Rh7Cd (space group Fm-3m)
functional: v2-sregTM
density of states within about 0.2 eV of the Fermi energy: 1.192 states/eV per atom

PbSiGe2 (space group Amm2)
functional: PET-OMat-S (machine-learned potential)
polycrystalline shear modulus in the Voigt-Reuss-Hill approximation: 27.03 GPa
VRH Young's modulus: 68.47 GPa
νH: 0.267
longitudinal acoustic velocity (polycrystalline average): 3.827 km/s
vt (polycrystal): 2.159 km/s
Debye temperature from elastic constants: 237.6 K

Ti3SiC (space group Pm-3m)
functional: LDA
density of states within about 0.2 eV of the Fermi energy: 0.928 states/eV per atom

Ti8CdCu3 (space group C2/m), +1.2% strain applied along the [001] axis
functional: r2SCAN
density of states within about 0.4 eV of the Fermi energy: 0.808 states/eV per atom
strain energy Es: 0.571 meV atom⁻¹
uniaxial stress (tension positive): 0.946 GPa

CaCoNiSn2 (space group I-4m2)
functional: PBEsol
magnetic moment: 0.19 μ_B/atom

NbMoTi2O8 (space group C222), (001)-plane biaxial strain: -4.5%
functional: PBEsol
degree of spin polarisation around EF: 10.36 %
highest spin magnetic moment among all atomic sites: 1.233 μB

Pt5Cd (space group Cmmm)
functional: LAK
cell volume per atom: 16.7 Å3/atom

Mn2FePd6 (space group Fmmm)
functional: EV93
remark: not the ground state
magnetic moment: 1.41 μ_B/atom

Ba3Lu2S6 (space group I4/mmm)
functional: MACE-MPA-0 (machine-learned potential)
cell volume per atom: 29.7 Å3/atom

BaRhO6I (space group P312), at 15 GPa
functional: HSE06
remark: doubtful: two programs disagree under PBEsol
computed min. direct gap: 4.153 eV

Y3LuTe2SeS (space group Pm)
functional: PBEsol
density of states within about 0.2 eV of the Fermi energy: 0.358 states/eV per atom

Mo7Co (space group R-3m)
functional: r2SCAN
remark: not the ground state
enthalpy of formation: 0.09 eV atom⁻¹

Cu2GeAs2 (space group I-42d)
functional: OFR2
reflectance R at λ = 589 nm: 53.01 %
real part of the complex refractive index at 589 nm: 5.109
optical extinction coefficient at a wavelength of 589 nm: 2.484
real part of the complex refractive index at 193 nm: 1.348
optical extinction coefficient at a wavelength of 193 nm: 2.485

Ru7Co (space group Fm-3m)
functional: r2SCAN
lattice constant a: 7.497 Å
ρ_calc: 12.08 g/cm^3
mean nearest-neighbour (NN) spacing: 2.651 Å
min. Ru–1NN distance: 2.651 Å
longest Ru–X distance (X = first-shell neighbor): 2.651 Å

NbSnPtSe6 (space group R3)
functional: LDA
density of states within about 0.2 eV of the Fermi energy: 0.418 states/eV per atom

Sc2SSe2 (space group C2/m)
functional: PET-MAD-S 1.6 (machine-learned potential)
minimum optical phonon frequency ω_min at the Γ point (imaginary modes negative): 103.3 cm^-1